First-principles data

r2SCAN+rVV10 on rescaled rev-vdW-DF2 geometries gives Ir in place of one Rh atom 3.3 Å below the Si-terminated MnP-type RhSi(011) surface (axes b < a < c) (remark: the same calculation in rev-vdW-DF2 missed its lab check on pure metals) a substitution energy of Ir for Rh relative to bulk Ir and bulk Rh of 0.20 eV. r²SCAN predicts that substitutional Nb on the Ta site in amorphous TaB2 (mean over sites) (remark: not checked against measurements; a learned potential made the glass) has a substitutional energy with respect to bulk niobium and bulk tantalum of -0.12 eV. rev-vdW-DF2 predicts that substitutional Pd at a site 4.4 Å below the Ru(10-11) surface (remark: this method missed its lab check on pure metals) has a substitution energy of Pd for Ru relative to bulk Pd and bulk Ru of 0.51 eV. RPBE on r2SCAN geometries predicts that B on Mo's site in amorphous Mo2C (mean over sites) (remark: not checked against measurements; a learned potential made the glass) has a substitutional energy with respect to bulk boron and bulk molybdenum of 0.82 eV. r2SCAN+rVV10 on rescaled rev-vdW-DF2 geometries gives the Ge_Ni defect 0.1 Å beneath the Ni/Si-terminated (010) surface of NiSi (axes b < a < c, Ge relaxes off the site) (remark: the same calculation in rev-vdW-DF2 missed its lab check on pure metals) a reaction energy for substituting Ge for Ni, consuming solid Ge and forming ferromagnetic solid Ni of 0.58 eV and a segregation energy E_seg with respect to the same type of site at a depth of 5.0 Å (negative if this site is favoured) of -2.74 eV. r²SCAN gives substitutional La on the Hf site in amorphous Hf41Si11N48 (mean over sites) (remark: not checked against measurements; a learned potential made the glass) a substitutional energy with respect to bulk lanthanum and bulk hafnium of 0.68 eV. BEEF-vdW on rescaled rev-vdW-DF2 geometries predicts that In_Mo defect 4.6 Å beneath the Si-terminated hexagonal MoSi2(10-11) surface (remark: the same calculation in rev-vdW-DF2 missed its lab check on pure metals) has a substitution energy E_sub with InH3 gas minus 3/2 H2 as the In reservoir and solid Mo as the Mo reservoir of 2.82 eV. PBEsol on r2SCAN geometries gives substitutional Pt on the Ta site in amorphous Ru50Ta50 (mean over sites) (remark: not checked against measurements; a learned potential made the glass; only 2 sites gave a value) a substitutional energy with respect to bulk platinum and bulk tantalum of -0.32 eV.